DFT results

Sn3Sr5 (No. 69), neutral strontium vacancy (5-fold site), tin-rich, 32 atoms/cell
functional: HSE
remark: doubtful: it includes the strain energy of another functional's geometry
formation enthalpy: 1.48 eV

Nb8Ti2Ge3Si3 (No. 1), neutral titanium-on-silicon antisite (site 1 of 2), 32-atom supercell, referenced to the pure elements
functional: HSE
remark: doubtful: it includes the strain energy of another functional's geometry
formation enthalpy: 2.57 eV

Au3Pt (No. 25), neutral carbon interstitial, platinum-rich, 32 atoms/cell
functional: HSE
remark: doubtful: it includes the strain energy of another functional's geometry
formation enthalpy: 2.59 eV

Ag2RhBr6 (P-31m), neutral O interstitial, 27-atom cell, from the pure elements
functional: rVV10
formation enthalpy: 0.43 eV

NaAg2SbBr6 (R3), neutral Na-on-Ag antisite (site 2 of 2), 30-atom cell, from the pure elements
functional: r²SCAN
formation enthalpy: -2.68 eV

ZnAg2Sr (No. 166), neutral carbon interstitial, 32-atom supercell, referenced to the pure elements
functional: GGA-PBEsol
remark: doubtful
formation enthalpy: 2.85 eV

YAg7Al5 (C2), neutral Ag vacancy (next to 5 Ag, 5 Al and 2 Y), 26-atom cell, from the pure elements
functional: HSE
remark: doubtful: it includes the strain energy of another functional's geometry
formation enthalpy: 0.99 eV

TiSc3N4 (No. 65), neutral scandium vacancy (site 1 of 2), 32-atom supercell, referenced to the pure elements
functional: r²SCAN
formation enthalpy: 4.79 eV

Ag9Zn2Al (P4/mmm), neutral Zn-on-Ag antisite (site 2 of 4), 24-atom cell, from the pure elements
functional: SevenNet-0 (machine-learned potential)
formation enthalpy: -0.09 eV

Hg3Cd2STe4 (No. 8), neutral mercury vacancy (site 3 of 3), 30-atom supercell, referenced to the pure elements
functional: WC
remark: doubtful: it includes the strain energy of another functional's geometry
formation enthalpy: 1.79 eV

Sn4Ge11Si (P3m1), neutral Ge-on-Sn antisite (site 1 of 4), 48-atom cell, from the pure elements
functional: GGA-PBEsol
formation enthalpy: -0.22 eV

Sr2Rh3PtGa4 (P-4m2), neutral Rh vacancy (5-fold site), 30-atom cell, from the pure elements
functional: GGA-PBEsol
formation enthalpy: 1.43 eV

Zn2Pd8Se (No. 123), neutral palladium-on-selenium antisite, 44-atom supercell, referenced to the pure elements
functional: BEEF-vdW
remark: doubtful: it includes the strain energy of another functional's geometry
formation enthalpy: 2.31 eV

CoFeSi (No. 189), neutral iron vacancy, 27-atom supercell, referenced to the pure elements
functional: HSE
remark: doubtful: it includes the strain energy of another functional's geometry
formation enthalpy: 1.57 eV

RhPdSrGe2 (No. 129), neutral germanium-on-rhodium antisite, 30-atom supercell, referenced to the pure elements
functional: HSE
remark: doubtful: it includes the strain energy of another functional's geometry
formation enthalpy: 2.22 eV

Al3Ga3As2Sb4 (No. 25), neutral interstitial arsenic, 24-atom supercell, referenced to the pure elements
functional: optPBE-vdW
remark: doubtful: it includes the strain energy of another functional's geometry
formation enthalpy: 2.59 eV

Co2LaBP (No. 107), neutral lanthanum vacancy, 25-atom supercell, referenced to the pure elements
functional: GGA-PBEsol
formation enthalpy: 3.75 eV

ZnFr4P2 (No. 166), neutral francium vacancy (6-fold site), 28-atom supercell, referenced to the pure elements
functional: r²SCAN
formation enthalpy: 1.55 eV

PdZrGe (No. 11), neutral zirconium vacancy (next to 5 Ge, 6 Pd and 4 Zr), 36-atom supercell, referenced to the pure elements
functional: HSE
remark: doubtful: it includes the strain energy of another functional's geometry
formation enthalpy: 3.67 eV

CoNa2Se2 (No. 72), neutral cobalt-on-sodium antisite, 30-atom supercell, referenced to the pure elements
functional: MACE-MPA-0 (machine-learned potential)
remark: not the ground state
formation enthalpy: 2.37 eV

ScYSe2 (No. 164), neutral scandium-on-selenium antisite, 36-atom supercell, referenced to the pure elements
functional: GGA-PBEsol
formation enthalpy: 6.57 eV

Si4C3Ge (No. 6), neutral germanium vacancy (site 2 of 2), 32-atom supercell, referenced to the pure elements
functional: r²SCAN
remark: doubtful
formation enthalpy: 0.20 eV

RuLa2LiO6 (No. 14), neutral lanthanum-on-ruthenium antisite, 40-atom supercell, referenced to the pure elements
functional: vdW-DF2
remark: not the ground state; doubtful: it includes the strain energy of another functional's geometry
formation enthalpy: 0.62 eV

FeMn7 (No. 225), neutral manganese vacancy (next to 2 Fe and 10 Mn), iron-rich, 32 atoms/cell
functional: r²SCAN
remark: doubtful
formation enthalpy: 1.79 eV

CuAu8Ge2 (No. 12), neutral interstitial copper, 33-atom supercell, referenced to the pure elements
functional: r2SCAN+SOC
remark: doubtful: it includes the strain energy of another functional's geometry
formation enthalpy: 0.42 eV

Zr3Ni8Al (Cm), neutral Ni vacancy (site 1 of 4), 36-atom cell, from the pure elements
functional: r2SCAN+rVV10
remark: doubtful: it includes the strain energy of another functional's geometry
formation enthalpy: 1.87 eV

Hg3SSeTe (No. 44), neutral mercury vacancy (next to 2 Se and 2 Te), 30-atom supercell, referenced to the pure elements
functional: HSE
remark: doubtful: it includes the strain energy of another functional's geometry
formation enthalpy: 1.47 eV

Cu2Ag7 (No. 12), neutral interstitial silver, copper-rich, 36 atoms/cell
functional: HSE
remark: doubtful: it includes the strain energy of another functional's geometry
formation enthalpy: 2.22 eV

Zr6CoCl15 (Im-3m), neutral Cl vacancy (site 1 of 2), 44-atom cell, from the pure elements
functional: GGA-PBEsol
formation enthalpy: 3.52 eV

CsCO3 (No. 167), neutral oxygen vacancy, 40-atom supercell, referenced to the pure elements
functional: r²SCAN
remark: doubtful: the cells may be in different spin or electronic states, so their differences needn't come from the stated change
formation enthalpy: -3.55 eV

Al2Mo3Nb3C4 (No. 156), neutral niobium vacancy (site 1 of 3), 48-atom supercell, referenced to the pure elements
functional: GGA-PBEsol
remark: doubtful: the cells may differ in a second way, such as a distortion that only some of them made, so their differences needn't come from the stated change
formation enthalpy: 3.65 eV

Fe3MoHf2 (No. 166), neutral molybdenum-on-iron antisite, 24-atom supercell, referenced to the pure elements
functional: r²SCAN
remark: not the ground state
formation enthalpy: 0.09 eV